Calculated properties

[r²SCAN molecular dynamics] initially bare monoclinic HfO2(-111), then modified (added HCl: 0.8 per nm²), recoil ejection of HfCl from the surface, kick along the outward normal to the group HfCl as a whole with ligands that it shared with its neighbours, which has 6 Hf-O and 2 Cl-Hf bonds to the surface and whose Hf lies 1.82 Å below the highest atom, 1.31 nm² cell at 0 K, one trajectory after a recoil of 22.91 eV: potential energy gain after 112.3 fs = 12.37 eV, potential energy gain after 136.3 fs = 14.11 eV, potential energy gain after 161.8 fs = 15.11 eV, potential energy gain after 193.3 fs = 16.74 eV, potential energy gain after 232.3 fs = 17.17 eV, potential energy gain after 269.8 fs = 15.54 eV
[RPBE//rev-vdW-DF2] the reaction Si2H6* → 2 SiH3* on Mo(110) precovered with 1.7 (CH3)3CN per nm², 1.75 nm² cell (remark: an adsorbed state may be short-lived; only a state on top of the layer, and a chemisorbed one may have been missed; it may split as it lands; the path may rise further; only an estimate, as no saddle converged; further bonds break past the saddle; the reactant is unbound in this method, so this means little): forward barrier Ea,fwd, referenced to the adsorbed reactant = 1.04 eV
[r²SCAN on r²SCAN+rVV10 geometries] Al3O3N glass, one Kr atom, lowest-energy site in one cell, centered 2.11 Å from the nearest atom of the pristine glass, shortest contact Kr–O 2.55 Å (remark: not checked against measurements; a learned potential made the glass): binding energy of the dissolved species in the host (free gas as zero, negative if bound) = 3.18 eV
[BEEF-vdW on rescaled rev-vdW-DF2 geometries] Si/Ti-terminated (131) surface of C54-type TiSi2 containing one Pt-on-Ti point defect 4.6 Å deep, lattice constants ordered a < b < c (remark: the same calculation in rev-vdW-DF2 missed its lab check on pure metals): reaction energy ΔE for host + Pt(s) → Pt-substituted host + Ti(s) = 0.93 eV
[binary-encounter-Bethe (BEB) theory on G0W0 levels//ωB97X-D3(BJ)] gaseous SnCl2(NH2)2, name: diamidodichlorotin (remark: not checked against measurements): total electron-impact ionization cross section Q_ion(100 eV) = 15.2 Å², total electron-impact ionization cross section Q_ion(200 eV) = 11.8 Å², total electron-impact ionization cross section Q_ion(500 eV) = 6.78 Å², total electron-impact ionization cross section Q_ion(1000 eV) = 4.07 Å²
[PBE0-D3(BJ)/SMD//B3LYP-D4 with 12 explicit outer waters] aqueous-phase redox equilibrium [Co(C2O4)(H2O)4]⁺ + e⁻ ⇌ [Co(C2O4)(H2O)4]⁰, ligand, in any protonation state: oxalate (remark: the method's mean absolute error on like measurements is 0.19 V): E°_red (vs. SHE) = 1.78 V
[HSE06] interstitial O near the interface of SiO2 on the polar faces of GaN, 0.8 Å into the amorphous SiO2 from interface 1, the Ga face, (0001), of GaN against SiO2, bonded to 2 Ga + 1 Si at charge +1, bonded to 1 Ga + 1 Si at charge -2 (remark: one site in one model; shallow levels aren't counted; the defect moves or rebonds away from this site): stable defect charge at EF − EV = 0, with EV that of GaN = 1 e, thermodynamically stable charge state at EF = E_CBM in GaN = -2 e
[HISS] ordered Hf0.5Zr0.5O2 in #7, nitrogen-on-oxygen substitution, at an O site coordinated by 2 Hf and 2 Zr (mean distance 2.19 Å), magnetic moment 1 μB in charge state 0 and 0 μB in charge state -1, metastable configuration in charge state 0 (remark: one charge is never the lowest (negative U); the host also self-traps holes; such values missed their lab check): vertical emission energy for radiative hole capture at charge state -1 = 0.86 eV, vertical absorption energy for exciting a valence band electron to the defect at charge 0 = 3.54 eV
[LAK on r²SCAN geometries] non-crystalline In–Ga–Zn oxide with [In]:[Ga]:[Zn] = 3:2:1, O atom (bonded to 2 In, 1 Ga and 1 Zn; to 1 In, 1 Ga and 1 Zn without the defect; 2.43 Å from the defect) at interstitial H (charge -1; as H on metal; nearest metals In at 1.9 Å, In at 1.9 Å, Zn at 2.3 Å, In at 2.7 Å and Ga at 3.3 Å) (remark: such values missed their lab check; a learned potential made the glass; usually not the lowest form at this charge): nuclear quadrupole coupling constant C_Q of ¹⁷O = -2.33 MHz
[r2SCAN] cubic BAs in #216, shear plane (111), shear direction [11-2], isotropic tension held at 2 GPa, remaining stresses relaxed, with the hydrostatically expanded crystal as the stress and strain reference: relative volume change at 1.4% shear strain = 0.0 %, relative volume change at 3.5% shear strain = 0.0 %, relative volume change at 7% shear strain = 0.0 %, relative volume change at 10.5% shear strain = 0.1 %, relative volume change at 14% shear strain = 0.1 %, relative volume change at 17.5% shear strain = 0.1 %
[G0W0@ωB97X-D3(BJ)//ωB97X-D3(BJ)] gaseous ZrF4(C2H4), name: (ethylene)tetrafluorozirconium (remark: not checked against measurements): ionization energy of occupied level 1, counted from the highest, degenerate levels grouped = 11.8 eV, ionization energy of occupied level 2, counted from the highest, degenerate levels grouped = 14.1 eV, ionization energy of occupied level 3, counted from the highest, degenerate levels grouped = 14.8 eV, ionization energy of occupied level 4, counted from the highest, degenerate levels grouped = 15.6 eV, ionization energy of occupied level 5, counted from the highest, degenerate levels grouped = 15.7 eV, ionization energy of occupied level 6, counted from the highest, degenerate levels grouped = 16.0 eV
[r2SCAN] amorphous In-Zn mixed oxide with a molar In-to-Zn ratio of 1:1, O atom (bonded to 4 In; to 3 In without the defect; 3.09 Å from the defect) at interstitial H (charge -1; as H on metal; nearest metals Zn at 1.7 Å, In at 1.9 Å, Zn at 2.9 Å, Zn at 3.3 Å and Zn at 3.4 Å) (remark: such values missed their lab check; a learned potential made the glass; usually not the lowest form at this charge; includes a lasting rearrangement of the glass): nuclear quadrupole coupling constant C_Q of ¹⁷O = 2.52 MHz, quadrupolar asymmetry parameter ηQ = 0.86